Computed values

Compound; Space group; Case; Method; Remark; Result
NbSi3C4; Pm, monoclinic; N incorporated on the C sublattice (site 1 of 8), 1/16 substitution; HSE06; -; electronic DOS in a window of about ±0.4 eV centered on the Fermi energy 0.148 states/eV per atom
MoSn2O6; P42/mnm, tetragonal; -; PBEsol; doubtful: the moment doesn't fit the electron count, so bands are partly filled on this k-mesh; "electronic DOS in a window of about ±0.4 eV centered on the Fermi energy 0.348 states/eV per atom; near-E_F spin polarization 27.24 %; largest on-site spin moment 0.708 Bohr magnetons"